DFT results

| crystal | symmetry | method | result |
|---|---|---|---|
| Pt2CuGe | Fmmm | r2SCAN | n(Ge 4p) per atom summed over filled states 2.8; E_F-referenced center of mass of the occupied Ge 4p partial DOS -5.49 eV |
| Ni2BiS | I-42d | r2SCAN | E_f -0.20 eV/atom |
| AuTe2S | P-1 | r2SCAN+rVV10 | PDOS(E_F) of gold 5d orbitals per eV per atom of Au 0.12; PDOS(E_F) of tellurium 5s orbitals per eV per atom of Te 0.031; PDOS(E_F) of tellurium 5p orbitals per eV per atom of Te 0.35; PDOS(E_F) of sulfur 3p orbitals per eV per atom of S 0.30 |
| Y5SnSe4 | I4/m | r2SCAN+rVV10 | Fermi-level density of states g(E_F) in the presence of SOC 0.39 per eV per atom |
| Ce2YRu2 | C2/c | r2SCAN | plasma energy 2.05 eV; root mean square (RMS) electron velocity on the Fermi surface 1.84 ×10⁵ m/s; product of resistivity and mean free path 23.5 ×10⁻¹⁶ Ω m²; lowest plasma frequency ω_p 1.86 eV; largest principal plasma frequency 2.30 eV; ρλ along the most favorable axis 19.0 ×10⁻¹⁶ Ω m² |
| ScMg3 | Pm-3m | r2SCAN | n(Sc 3d) per atom summed over filled states 2.3; E_F-referenced center of mass of the occupied Sc 3d partial DOS -0.82 eV |
| Ca5Rh | Pnma | r2SCAN | EFG tensor eigenvalue V_zz for Rh 2.83 ×10²¹ V/m²; EFG asymmetry parameter η at the Rh site 0.59 |
| Sc5Ga3 | P6_3/mcm | r2SCAN | EFG tensor eigenvalue V_zz for Ga 8.67 ×10²¹ V/m²; EFG asymmetry parameter η at the Ga site 0.29; magnitude of C_Q(Ga) 35.9 MHz; maximum gallium nuclear quadrupole resonance (NQR) frequency 18.2 MHz |